{"formula": "AlN (aluminum nitride)", "case": "nearest-neighbor Be_Al–Sc_Al pair, charge +1, spin 1, about C1 symmetry, nucleus: Be with 3 N at 1.67 to 1.71 Å, part of the defect, 2.57 Å from the atom with the most spin", "xc": "HSE", "isotropic hyperfine coupling constant for ⁹Be [MHz]": 3.87, "⁹Be dipolar HFC constant A_dip (A∥ = A_iso + 2A_dip) [MHz]": -0.37, "⁹Be quadrupole coupling constant [MHz]": 1.98, "quadrupole asymmetry parameter": 0.52, "integrated spin magnetization in the atom's Voronoi volume [electrons]": 0.005, "site-projected net spin of s character (PAW sphere) [electrons]": -0.006}
{"formula": "C (carbon)", "sg": "Fd-3m, cubic", "case": "nearest-neighbor Be_C–Va_C pair, charge -3, spin 1/2, about Cs symmetry, nucleus: Be with 3 C at 1.78 to 1.82 Å, part of the defect, 2.2 Å from the atom with the most spin", "xc": "r²SCAN on HSE06 geometries", "isotropic hyperfine coupling constant for ⁹Be [MHz]": 8.99, "⁹Be dipolar HFC constant A_dip (A∥ = A_iso + 2A_dip) [MHz]": 0.53, "⁹Be quadrupole coupling constant [MHz]": 0.34, "integrated spin magnetization in the atom's Voronoi volume [electrons]": -0.006}
{"formula": "4H-silicon carbide", "case": "nearest-neighbor Be_Si–N_C pair, 4H polytype, charge 0, spin 1/2, on the hexagonal site of C and the hexagonal site of Si, about Cs symmetry, nucleus: Be with 2 C at 1.81 to 1.82 Å and 1 N at 1.89 Å, part of the defect, 2.22 Å from the atom with the most spin", "xc": "HSE", "isotropic hyperfine coupling constant for ⁹Be [MHz]": 4.12, "⁹Be dipolar HFC constant A_dip (A∥ = A_iso + 2A_dip) [MHz]": -1.67, "integrated spin magnetization in the atom's Voronoi volume [electrons]": 0.064, "site-projected net spin of s character (PAW sphere) [electrons]": -0.002, "p contribution to the site's PAW-sphere spin magnetisation [electrons]": 0.028}